Calculations on Mg$_{4}$Ti$_{2}$SiGeN$_{8}$ (Pm) with PBEsol yield a mean electron effective mass of 1.16 electron masses.

Calculations on La$_{3}$Rh$_{2}$AgIn$_{3}$ (P-62m) with PET-MAD-S 1.6 (machine-learned potential) yield a formation energy of -0.75 eV per atom.

Calculations on Mn substituting for Ti in TiRh2Sn (I4/mmm) (1 in 8) with PET-OMat-S (machine-learned potential) yield a substitution energy of 1.09 eV.

Calculations on a sheet of Ga2Te5 (C2/m) (1 layer) with LDA (remark: doubtful: it includes the strain energy of another functional's geometry) yield a formation energy of -0.12 eV per atom.

With HSE06, we obtain for a N$_\text{i}^{0}$ center in ZrBi (P2$_{1}$3) (32-site supercell) a density of states within about 0.4 eV of the Fermi level of 0.376 states/eV per atom.

With PBEsol, we obtain for a film with its surfaces parallel to the (101) planes of Ag$_{2}$Cu$_{3}$ (about 8 Å thick, with indium in place of the outermost silver) (remark: doubtful) a density of states within about 0.2 eV of the Fermi level of 0.298 states/eV per atom.

With r2SCAN+rVV10, we obtain for V12MoWMn2 (I4/mmm) a volume of 13.0 Å³ per atom.

With r2SCAN, we obtain for V$_{2}$FeIr$_{9}$ (P4/mmm) (remark: not the ground state) a density of states within about 0.4 eV of the Fermi level of 0.641 states/eV per atom, a spin polarisation near the Fermi level of 12.29 % and a largest spin moment on one atom of 3.316 μB.

With PBEsol, we obtain for a V$_\text{Fe}^{0}$ center (14-fold site) in Fe$_{12}$B$_{5}$Si (Immm) (36-site supercell) a density of states within about 0.4 eV of the Fermi level of 1.060 states/eV per atom, a spin polarisation near the Fermi level of -2.97 %, a net spin moment of the cell of 9.296 μB and a largest spin moment on one atom of 1.448 μB.

With PET-OMAD-S (machine-learned potential), we obtain for a (11-20) slab of ScSH (P-6m2) (t$_{film}$ = 8.7 Å) a surface energy of 1.44 J/m².

With HSE06, we obtain for the (11-20) surface of MgY2CoO6 (R-3) (10.8 Å film) (remark: doubtful: it includes the strain energy of another functional's geometry) a surface energy of 1.13 J/m².

With HSE06, we obtain for a neutral O interstitial in Ru3PtNi3Ge4 (P3m1) (33-atom cell, from the pure elements) (remark: doubtful: it includes the strain energy of another functional's geometry) a formation energy of -1.83 eV.

With r2SCAN+SOC, we obtain for a (10-10) slab of Ta$_{5}$Mo (P-3m1) (t$_{film}$ = 4.0 Å) a calculated band gap of 0.00 eV.

With PBEsol, we obtain for a (100) slab of SrAgCu (I-4m2) (t$_{film}$ = 4.3 Å) a surface energy of 0.83 J/m².

With PBEsol, we obtain for a V$_\text{F}^{0}$ center in SrPdF$_{6}$ (R-3) (32-atom supercell, referenced to the pure elements) a formation energy of 2.74 eV.

With r2SCAN, we obtain for a (001) slab of MgYPd (Pnma) (t$_{film}$ = 17.1 Å) a calculated band gap of 0.00 eV.